Calculated properties

Compound; System; Method; Remark; Result
freestanding (011)-oriented ZrO2 thin film 8 cation layers thick, cut from the ferroelectric orthorhombic Pca2_1 phase; polar axis c, with 1 HF taken up on each face per 38 Å² cell; r²SCAN+rVV10; "not checked against measurements; includes the effect of the field from its faces' net charge; the bare film is only metastable; it may have no barrier to the lower form; only metastable"; E_ads per HF on the clean slab (negative if exothermic) -2.561 eV
free-standing (100) slab of tetragonal (P42/nmc) HfO2 with 8 cation layers; indexed on a 3.6 × 3.6 × 5.2 Å cell, with 1 × (O replaced by NH) on each face per 37 Å² cell; r²SCAN on r²SCAN+rVV10 geometries; "not checked against measurements; it may have no barrier to the lower form; rough, as the bare film leaves this phase; only metastable"; reaction energy relative to the bare film per O replaced by NH, with NH3 consumed and H2O released (negative if favorable) 1.774 eV